{"formula": "InGaAl3Sb5", "sg": "R3m", "xc": "PBEsol", "second-order elastic constant C44 [GPa]": 23.88, "Poisson's ratio from the Hill-averaged bulk and shear moduli": 0.274, "empirical-model Hv [GPa]": 4.088, "aggregate compressional wave velocity VP [km/s]": 4.243, "transverse wave speed cT in a polycrystalline solid [km/s]": 2.369, "Debye temperature ΘD from the average sound velocity [K]": 252.4}
{"formula": "MgCu5", "sg": "P6/mmm", "case": "neutral copper vacancy (8-fold site), periodic cell with 36 atoms", "xc": "PBEsol", "density of states N(E) averaged over approximately EF ± 0.4 eV [states/eV per atom]": 0.345}
{"formula": "Nb14RuPt", "sg": "Cmmm", "case": "neutral interstitial hydrogen, 32 atoms per supercell, pure elements as reference", "xc": "SOGGA", "remark": "doubtful: it includes the strain energy of another functional's geometry", "energy of formation [eV]": -0.60}
{"formula": "Sc3InS", "sg": "R-3m", "case": "bismuth substituting for indium, 1 of 7 replaced", "xc": "r²SCAN+D3(BJ)", "density of states N(E) averaged over approximately EF ± 0.4 eV [states/eV per atom]": 0.715}
{"formula": "ZnSnGeO5", "sg": "C2/c", "xc": "SG4", "cell volume per atom [Å3/atom]": 13.1}
{"formula": "Ca3ZnO4", "sg": "Cmmm", "case": "neutral oxygen vacancy (next to 5 Ca and 1 Zn), periodic cell with 32 atoms", "xc": "DD-RSH-CAM", "theoretical largest energy gap near the Fermi level [eV]": 3.422, "theoretical occupied-unoccupied gap [eV]": 3.422}
{"formula": "BaLaFeBiO6", "sg": "Cm", "case": "neutral interstitial hydrogen, periodic cell with 30 atoms", "xc": "PBEsol", "density of states N(E) averaged over approximately EF ± 0.4 eV [states/eV per atom]": 0.301, "degree of spin polarisation around EF [%]": -38.05, "total spin moment ms of the cell [μ_B]": 12.8, "largest on-site spin moment [μ_B]": 3.514}
{"formula": "LaGaAl3(100) slab", "sg": "I4mm", "case": "8.5 Å slab", "xc": "PBEsol", "density of states N(E) averaged over approximately EF ± 0.2 eV [states/eV per atom]": 0.502}